| crystal | space group | case | theory | remark | result |
|---|---|---|---|---|---|
| NaGe3P3 | Pmc21 | - | r²SCAN | - | formation energy -0.22 eV/atom |
| Y2MnS4 | Cmc21 | - | the RPA on the spins' coupling (on r2SCAN+U's orbitals) | too small to rank the orders | lead of parallel spins by the RPA -5 meV per magnetic atom |
| FeIn(BO3)2 | R-3 | - | the RPA on the spins' coupling (on r2SCAN+U's orbitals) | - | lead of parallel spins by the RPA -5 meV per magnetic atom |
| Sc2Ni2Pb | Cmmm | - | r²SCAN | - | shear modulus 30 GPa; Young's modulus 80 GPa |
| Ca2Ga2O5 | Ima2 | - | r²SCAN | - | bulk modulus 145 GPa |
| Ti6AuGa5 | Immm | (001) surface | r²SCAN | - | work function 4.07 eV |
| BaMn2Ru4O11 | P63mc | - | r²SCAN | - | magnetic moment 0.11 μB/atom |
| BaSi(PO4)2(112) slab | C2/m | - | r²SCAN | - | surface energy 0.84 J/m2 |